Computed values

Formula  Space group  Method  Ratio of absorption cross-section to particle volume for a small sphere suspended in water at wavelengths of 400 to 700 nm [μm²/μm³]  Ratio of absorption cross-section to particle volume for a small sphere suspended in water at wavelengths of 700 to 1350 nm [μm²/μm³]
HoRe2  P63/mmc  DFT (r2SCAN)  13  3.3
tetragonal Ag$_{5}$InSn$_{2}$  I4/mmm  DFT (r2SCAN)  12  2.5
orthorhombic Y$_{4}$AgTe$_{3}$  Cmmm  r2SCAN+rVV10  22  11
TiCoB  Pnma  DFT (r2SCAN)  11  3.7
monoclinic Y$_{3}$Cu$_{3}$Si  C2/m  DFT (r2SCAN)  24  6.2
tetragonal Ag$_{3}$Zn  I4/mmm  DFT (r2SCAN)  29  0.49
hexagonal CaPtSn  P$\bar{6}$2m  DFT (r2SCAN)  19  5.6
monoclinic Pd$_{4}$Sn$_{3}$Si  Pm  DFT (r2SCAN)  14  5.0
tetragonal Sc$_{4}$CuIn$_{3}$  P4/mmm  DFT (r2SCAN)  16  6.6
rhombohedral Ca$_{7}$In$_{10}$  R$\bar{3}$m  DFT (r2SCAN)  17  4.8
Sr2AgGa4Ge3  P-4m2  DFT (r2SCAN)  13  4.3
Y2PtSe  R-3m  DFT (r2SCAN)  18  12